Simulation summary

compound  symmetry  case  functional  remark  result
SiHCl3(a) → SiCl3(a) + H(a) on Si-terminated t-MoSi2(112) predosed to a coverage of 6.5 Br atoms/nm²  -  surface cell area 1.24 nm²  harmonic transition-state theory on RPBE//rev-vdW-DF2  the surface itself rearranges; the layer rearranges into a lower form than its reference; the layer has a lower arrangement that the search missed; counts from the reactant's rearranged layer; the top may be too high, as its layer is in a higher form than the reactant's; may be too fast, as any rise to the separated fragments isn't counted; the reactant is unbound in this method, so this means little  base-10 logarithm of the forward reaction rate constant in s⁻¹ at 200 °C -15.9; base-10 logarithm of the forward reaction rate constant in s⁻¹ at 300 °C -11.1; base-10 logarithm of the forward reaction rate constant in s⁻¹ at 400 °C -7.6
a-InGaZnO4 with 6.9 surface OH sites per nm²  -  band of the Ga-O stretch of O bonded to Ga and Si (mixed with the Si-O stretch of O bonded to Ga and Si; one mode per cell) at the reacting site after the step O-H* + SiH3(NiPr2) → O-SiH3* + HNiPr2, cell area 1.2 nm²  r2SCAN+rVV10  such values missed their lab check in r2SCAN+rVV10; one small patch, and a learned potential made the glass; the product may have lower forms  wave number (harmonic) 518 cm^-1; harmonic freq. (deuterated, H → D) 477 cm^-1
aqueous reaction Si(NH2)3(OSi(OH)3) + H3PO4 → Si(OH)(NH2)3 + Si(OH)3(OP(O)(OH)2)  -  solutes in molecular (undissociated) form, 1 M in pure water, implicit solvation only  DLPNO-CCSD(T)/CBS//B3LYP-D4 plus ωB97M-V/SMD solvation  checked against only a few measurements  free-energy change ΔG from reactants to products at 25 °C 12.0 kJ mol⁻¹
O4SiZr  I4_1/amd  v_O-F_O pair, charge 0, spin 1/2, about Cs symmetry, nucleus: Zr with 7 O at 2.08 to 2.29 Å and 1 F at 2.09 Å, 4.37 Å from the atom with the most spin  PBEsol on HSE06 geometries  this charge is never the stable one  Voronoi atomic spin population ρ 0.007 electrons
gaseous AlMe2(NMe2)  -  name: (dimethylamido)dimethylaluminium  binary-encounter-Bethe (BEB) theory on G0W0 levels//ωB97X-D3(BJ)  not checked against measurements  total electron-impact ionization cross section at 10 eV 0.267 Å²; total electron-impact ionization cross section at 12 eV 0.964 Å²; total electron-impact ionization cross section at 15 eV 2.84 Å²; total electron-impact ionization cross section at 20 eV 7.20 Å²; total electron-impact ionization cross section at 30 eV 13.2 Å²; total electron-impact ionization cross section at 50 eV 17.8 Å²
amorphous ternary oxide containing indium and zinc in a mole ratio of 2 to 1  -  O atom (bonded to 2 In and 1 Zn at 2.01 to 2.10 Å), pristine structure from quench run 4  HSE06 on r2SCAN geometries  such values missed their lab check; a learned potential made the glass  nuclear quadrupole coupling constant C_Q of ¹⁷O 5.45 MHz
amorphous oxide with a metal composition of In:Ga:Zn = 1:3:6  -  Zn atom (bonded to 4 O; 2.45 Å from the defect) at an O vacancy holding two H (charge +2; as one H on metal and a hydroxyl; the missing O was bonded to 4 Zn; nearest metals Zn at 1.8 Å, Zn at 2.1 Å, Zn at 2.7 Å, Zn at 2.9 Å and Ga at 3.5 Å)  r²SCAN  such values missed their lab check; a learned potential made the glass  ⁶⁷Zn quadrupole coupling constant (C_Q) 28.7 MHz; electric field gradient asymmetry parameter 0.62
clean Si(001)-(2×1) apart from the reaction site  -  reaction SiH2Cl* → SiH2* + Cl* (decomposition of an adsorbed fragment; the group's Cl moves to a surface Si atom that is three or more bonds from its site, and its Si atom bonds to a surface Si atom that is two bonds from its site) at the two atoms of one dimer (Si-SiH2Cl and Ge-Cl), 2.36 nm² surface cell  transition-state theory on rev-vdW-DF2//r2SCAN+rVV10  r2SCAN+rVV10 missed its lab check on barriers; a state with two lone dangling bonds may have a lower, spin-polarized form; the reference surface relaxed to a lower form  log10 of k in 1/s for the activated step at a temperature of 400 °C 8.2
pristine β-Ga2O3(010)  -  etch step PF3(g) → F (on 2 Ga) + PF2 (on 1 Ga and 1 O), with the surface's Ga-O parted (PF3 breaking its P-F bond), 1.37 nm² surface cell  r2SCAN+rVV10  not checked against measurements; the path starts from an adduct; the saddle covers only a later part of the step; the saddle covers only part of the step; the surface is metastable, as it has a lower form  E_a (reverse) 1.95 eV
Al7BN8  Cm  Re on B's site, an ordered alloy  DD-RSH-CAM  spin-orbit coupling matters here, and is left out; less sure for a partly filled d or f shell  E(3+/4+) - E_VBM 0.45 eV; E_CBM - E(3+/4+) 5.44 eV; E(2+/3+) - E_VBM 0.75 eV; E_CBM - E(2+/3+) 5.14 eV; E(1+/2+) - E_VBM 2.56 eV; E_CBM - E(1+/2+) 3.33 eV
gaseous ZrCl3(dmae)  -  name: trichloro(2-dimethylaminoethoxo)zirconium  binary-encounter-Bethe (BEB) theory on G0W0 levels//ωB97X-D3(BJ)  not checked against measurements  total electron-impact ionization cross section at 12 eV 0.574 Å²; total electron-impact ionization cross section at 15 eV 4.03 Å²; total electron-impact ionization cross section at 20 eV 10.6 Å²; total electron-impact ionization cross section at 30 eV 20.1 Å²; total electron-impact ionization cross section at 50 eV 27.8 Å²; total electron-impact ionization cross section at 70 eV 29.5 Å²
SiH3 adsorbed at Ru(10-15) with 2.4 nm⁻² of pre-adsorbed Me-amd  -  1.69 nm² cell, Me-amd: N,N'-dimethylacetamidinate  rev-vdW-DF2  this method missed its lab check on clean surfaces; an adsorbed state may be short-lived  formation energy relative to SiH4(g) and H2(g) -2.29 eV
wurtzite GaN  -  F_i-In_Ga pair, charge -1, Cs symmetry, local vibrational mode: the highest of 7 found about its light atoms, mostly of atoms other than the defect's F  PBEsol at r2SCAN's lattice  further local modes may be missing  wave number within the harmonic approximation 803 cm^-1
Ni at the Σ3 (112)[1-10] symmetric tilt grain boundary in fcc Al  -  one solute atom per 0.78 nm²  PBEsol  only its sign in r2SCAN was checked against measurements; may depend on the cell's size  solute-induced change in the work of separation per solute atom in the Rice-Wang model, solute staying where cleavage leaves it (negative = embrittling) 1.00 eV
2-atom Pd cluster on the bare, p(2×2)-reconstructed Si(100) surface with buckled dimers  -  most stable cluster geometry obtained, surface reaction not included  HSE06+D3(BJ)//r2SCAN+rVV10  the same calculation in r2SCAN+rVV10 missed its lab check; an atom lies within the surface  E_bind per atom, free-atom reference (positive = stable) 3.79 eV
decomposition of adsorbed SiH3Cl to adsorbed SiH2Cl and adsorbed H on silicon-terminated TaSi2(10-12) with 11.8 preadsorbed silicon atoms per square nanometer  -  surface cell area 1.53 nm²  RPBE//rev-vdW-DF2  it binds differently on the clean surface  change in apparent activation energy relative to the clean surface, both measured from the gas phase 0.95 eV
B1 MgO  -  Ti_Mg-Ga_Mg pair, charge 0, spin 1/2, about C2v symmetry, nucleus: Ti with 6 O at 2.05 to 2.34 Å, part of the defect and with the most spin  HSE06  transition-metal guests' couplings missed their lab check; this charge is never the stable one; the orbital term is left out, and may be large  A_dip(⁴⁷Ti) (A∥ = A_iso + 2A_dip) 15.3 MHz
the aqueous cleavage of the Si-O bond of Si(CH2OH)(OH)2-OSiH3 (a cluster model of a low-k film or a silane's monolayer) by HF2⁻  -  3 further explicit waters, etchant at 1 mol/L, associative path  r2SCAN-D4/SMD//B3LYP-D4  this method missed its lab check  Gibbs free energy of the reactant complex relative to the separated reactants at 25 °C -1.0 kJ mol⁻¹; first transition-state free energy referenced to the reactants at infinite separation (silicon–fluorine bond formation, 25 °C) 29.5 kJ mol⁻¹; ΔG(INT) vs. separated reactants (adduct, 25 °C) 17.0 kJ mol⁻¹; relative Gibbs energy of TS2 (Si-O cleavage and H transfer, 25 °C, separated reactants = 0) 33.7 kJ mol⁻¹; relative Gibbs energy of the post-reaction complex (25 °C, separated reactants as zero) 3.6 kJ mol⁻¹
TaN  P-62m  Ag on Ta's site, the lowest of the inequivalent sites  optB86b-vdW on r2SCAN geometries  not checked against measurements; may not be converged with the cell's size  Ag impurity formation energy, referenced to bulk Ag and bulk Ta 4.45 eV
ferroelectric orthorhombic HfO2  -  O_i-O_i pair, charge +1, spin 1/2, about C1 symmetry, nucleus: Hf with 8 O at 1.99 to 2.28 Å, 2.97 Å from the atom with the most spin  r2SCAN on HSE06 geometries  this charge is never the stable one; the electron may be partly the host's own  Voronoi atomic spin population ρ 0.000 electrons
a-SiO2 (normal density, bond-switching model)  -  one HCl molecule, lowest-energy solute site in one amorphous cell, centred 3.1 Å from the nearest atom of the solute-free host, minimum solute–host separation r(H–O) = 1.89 Å  r2SCAN+rVV10  not checked against measurements; the glass is a bond-switching model  E_sol (vs. free gas, < 0 if bound) -0.42 eV; zero-point energy correction to the solution energy 0.05 eV
reaction Ir(cod)Cp(g) + 67/2 N2O(g) → Ir(s) + 12 CO2(g) + CO(g) + 67/2 N2(g) + 17/2 H2O(g)  -  cod: 1,5-cyclooctadiene  r2SCAN+rVV10//rev-vdW-DF2  this method missed its lab check, putting depositions too far uphill  reaction energy without zero-point or thermal corrections -82.15 eV; reaction free energy ΔG(T = 200 °C, p_i = 1 bar for each gas) -98.73 eV; reaction free energy ΔG(T = 300 °C, p_i = 1 bar for each gas) -101.86 eV; reaction free energy ΔG(T = 400 °C, p_i = 1 bar for each gas) -105.05 eV
gaseous Mo((CH3)3CNH)Br3  -  -  ωB97M-V//ωB97X-D3(BJ)  the singlet is spin-contaminated, so the true gap may be twice this  energy of the singlet state with respect to the triplet state 31.4 kJ mol⁻¹
gaseous Ru(SiClF2)Cl3  -  -  r2SCAN-D4//ωB97X-D3(BJ)  -  E_T − E_S -0.1 kJ mol⁻¹
parallel bilayer of H-WTe2 on PtS2 in AbC AbA stacking  -  atomic planes listed from the bottom, A/B/C for anions, layers strained to share one in-plane unit cell  LDA  not checked against measurements  interlayer gap Δz between the interfacial atomic planes 2.943 Å; potential step (top vacuum minus bottom vacuum) 476.6 mV; interlayer C-mode frequency (rigid-layer approximation) 19.1 cm^-1; interlayer breathing mode frequency in the rigid-layer approximation 22.7 cm^-1
amorphous oxide with a metal composition of In:Ga:Zn = 3:1:2  -  In atom (bonded to 6 O; 3.20 Å from the defect) at interstitial H (charge +1; as a hydroxyl; nearest metals Zn at 2.4 Å, Zn at 2.5 Å, Zn at 2.7 Å, Zn at 2.8 Å and Ga at 3.1 Å)  r²SCAN  not checked against measurements; a learned potential made the glass; without the cell's charged background, about 0.2 eV higher per unit of positive charge; with the core hole its sign may differ  initial-state ΔBE(In 1s) vs. the In mean in the defect-free film -0.44 eV; ΔE_B(In 1s, initial state) with respect to the same site in the defect-free cell 0.04 eV
adsorbed CH2C on Rh(100)  -  -  rev-vdW-DF2  this method missed its lab check  formation energy relative to CH4(g) and H2(g) 1.41 eV
AlN (0001) face with adsorbed fluorine (F/top-layer Al atomic ratio = 0.75)  -  C atom (bonded to 3 H and C) of intact adsorbed EtOH, areal coverage of 1.00 per square nanometer  r2SCAN+rVV10  the slab has an unscreened polarization field; a bond of the surface opens  d_C-H 1.09 Å; C-C bond distance 1.50 Å; height along the surface normal, measured from the adsorbate-free slab's topmost heavy atom 2.3 Å
AlAs4In3  P-43m  Pt_Al defect, atomically ordered alloy  r2SCAN+rVV10  the spin is unsure  number of unpaired electrons per defect of charge +2 1; Pt local moment for q = +2 (PAW sphere) 0.21 μB
elementary step chd* → cyclo[CH2CHCHCHCHCH]* + H* on Mo(110) with coadsorbed O at 10.7 per nm²  -  1.12 nm² cell, chd: 1,3-cyclohexadiene  rev-vdW-DF2  this method missed its lab check on clean surfaces' barriers; the layer rearranges into a higher form than its reference, and a lower one may exist; the layer has a lower arrangement that the search missed  barrier height from the adsorbed reactant to the transition state 0.33 eV
the aqueous cleavage of the Si-H bond of SiH3-H by NH2O⁻  -  3 further explicit waters, etchant at 1 mol/L, associative path  ωB97M-V/C-PCM//B3LYP-D4  this method missed its lab check; the change with temperature is unreliable  log10(k_Eyring/s⁻¹) per bond at 80 °C with 1 mol/L etchant 2.5
amorphous ternary oxide containing gallium and zinc in a mole ratio of 2 to 1  -  Ga atom (bonded to 4 O at 1.82 to 1.85 Å), pristine structure from quench run 8  HSE06 on r2SCAN geometries  such values missed their lab check; a learned potential made the glass  C_Q (e²qQ/h) of ⁷¹Ga -8.0 MHz